Cu₂O(100) (native Cu oxide model, 5.6 bridging OH/nm²) vs. a-SiO₂ (4.1 OH/nm²), initial uptake of dichlorobis(cyclopentadienyl)hafnium with no inhibitor, gas-phase precursor at a pressure of 10 Pa / transition-state theory on optB88-vdW//r2SCAN+rVV10 (no better than guessing on published processes) (remark: r2SCAN+rVV10 missed its lab check on sticking probabilities; first steps on ideal surfaces, not a film's selectivity; one patch of a glass that a learned potential made; the limits are for a further step that takes 1 s or no time; the reference surface relaxed to a lower form; the slab has a lower form; this approach missed its lab check on selectivity; uptake on SiO2 may be too low) / lower limit of log10 of the uptake rate on oxidised Cu over that on SiO2 (150 °C) 0.0 / upper limit of log10 of the uptake rate on oxidised Cu over that on SiO2 (150 °C) 1.0